Computed values

Within r²SCAN, tetragonal intermetallic MoCo₂Ru in P4/mmm is found to have a reflectance (λ = 450 nm) of 68 %, a reflectance (λ = 550 nm) of 68 %, a reflectance (λ = 633 nm) of 68 % and a reflectance (λ = 650 nm) of 68 %. tetragonal intermetallic Ca₄ZnGa in P4/mmm was studied in r²SCAN, where its color coordinate L* equals 87, its CIELAB red-green coordinate a* equals -4, its CIE 1976 b* coordinate equals 16 and its CIELAB chroma equals 16. Within r²SCAN, Pb2AlUS6 in P21/c is found to have a mean atomic volume of 23 Å³ per atom. Within r²SCAN, hexagonal intermetallic IrPd₂Zn₃Ga₃ in P6̄2m is found to have a gallium 4s occupation number per atom of 1.3, an E_F-referenced center of mass of the occupied Ga 4s partial DOS of -6.91 eV, a gallium 4p occupation number per atom of 2.5 and an E_F-referenced center of mass of the occupied Ga 4p partial DOS of -4.07 eV. orthorhombic intermetallic Ca₂SnBi₅ in Cmmm was studied in r2SCAN+rVV10, where its electronic density of states at the Fermi level N(E_F) equals 0.51 per eV per atom. cubic ordered LaIn₀.₁₂₅Al₀.₈₇₅O₃ in Pm3̄m was studied in r²SCAN, where its mean Bader effective charge Q_B of La equals 2.16 e, its mean Bader effective charge Q_B of In equals 2.01 e, its mean Bader effective charge Q_B of Al equals 2.59 e and its mean Bader effective charge Q_B of O equals -1.56 e. orthorhombic hafnium arsenide Hf₂As in Pnma was studied in r²SCAN, where its mean interband ε″ (800–2500 nm) equals 28. Within r²SCAN, orthorhombic intermetallic La₂NiSn in Pnma is found to have an interband ε_2 at 3 eV of 12 and an interband ε_2 at 5 eV of 8.0. Within r2SCAN+rVV10, Ag2ZnGeTe4 in I-4 is found to have a mean Bader effective charge Q_B of Ag of 0.14 e, a mean Bader effective charge Q_B of Zn of 0.57 e, a mean Bader effective charge Q_B of Ge of 0.47 e and a mean Bader effective charge Q_B of Te of -0.33 e. Within r²SCAN, BaCa5Mg2 in Immm is found to have a mean atomic volume of 41 Å³ per atom. triclinic potassium copper tin fluoride KCu₂SnF₈ in P1̄ was studied in r2SCAN+U, where its mean Bader effective charge Q_B of K equals 0.91 e, its mean Bader effective charge Q_B of Cu equals 1.13 e, its mean Bader effective charge Q_B of Sn equals 2.83 e and its mean Bader effective charge Q_B of F equals -0.75 e. tetragonal sodium uranium tantalum oxide Na₂UTaO₆ in P4mm was studied in r2SCAN+U, where its average atomic basin volume of sodium from Bader analysis equals 9.6 Å³, its average atomic basin volume of uranium from Bader analysis equals 15.3 Å³, its average atomic basin volume of tantalum from Bader analysis equals 9.5 Å³ and its average atomic basin volume of oxygen from Bader analysis equals 16.2 Å³.